crystal & symmetry & case & theory & result \\
\hline
tetragonal DyRu2P2 & I4/mmm & - & DFT-PBEsol & average DOS within approximately ±0.2 eV of the Fermi level 1.126 states/eV per atom; spin polarisation near the Fermi level -65.64 %; largest local spin magnetic moment μ_spin 4.684 μ_B \\
cubic LiNi7 & Fm-3m & - & LDA (VWN) & average DOS within approximately ±0.2 eV of the Fermi level 1.189 states/eV per atom; spin polarisation near the Fermi level -59.71 %; largest local spin magnetic moment μ_spin 0.558 μ_B \\
monoclinic Hf2Pt2ZnHg & C2/m & +0.8% biaxial strain in the (001) plane & DFT (r2SCAN) & average DOS within approximately ±0.2 eV of the Fermi level 0.347 states/eV per atom; E_strain 1.642 meV per atom; mean in-plane stress σ∥ (positive = tensile) 1.888 GPa \\
PtBiTe & Pmn21 & +1.6% uniaxial strain along [001] & DFT-PBEsol & average DOS within approximately ±0.2 eV of the Fermi level 0.530 states/eV per atom; E_strain 1.950 meV per atom; axial stress under uniaxial loading (tensile positive) 1.467 GPa \\
tetragonal TmBi2O4Br & P4/mmm & +1.5% biaxial strain in the (001) plane, other dimensions held & v2-sregTM & average DOS within approximately ±0.2 eV of the Fermi level 0.649 states/eV per atom; spin polarisation near the Fermi level -100 %; largest local spin magnetic moment μ_spin 1.910 μ_B \\
orthorhombic SrCaMg4Al2Sn2 & Amm2 & - & hybrid DFT (HSE06) & average DOS within approximately ±0.2 eV of the Fermi level 0.225 states/eV per atom \\
Nb3Au2 & I4/mmm & - & r²SCAN+SOC & average DOS within approximately ±0.2 eV of the Fermi level 0.664 states/eV per atom \\
Ta6IrPd & I4/mmm & - & WC & average DOS within approximately ±0.2 eV of the Fermi level 0.892 states/eV per atom \\